Computed values

α-cristobalite SiO2(101) slab with a surface concentration of 4.9 F atoms per nm², etch step (*O)2SiF2 + F(g) → (*O)SiF3 + *O• (F• breaking the Si-O back bond, from the Si side; once the site has reacted with 1 HF), surface unit cell of 1.63 nm² / r²SCAN+rVV10 / Bader charge of the reacting Si atom at the transition state 3.39 e / Bader charge of the reacting O atom at the transition state -1.41 e / Bader charge of the reacting F atom at the transition state -0.32 e